V3OsBe8 [P3m1]
functional: DFT-r2SCAN
magnetic moment: 0.0 μB per atom

BaLuAgTe3 [Cmcm]
functional: r2SCAN+rVV10
magnetic moment: 0.0 μB per atom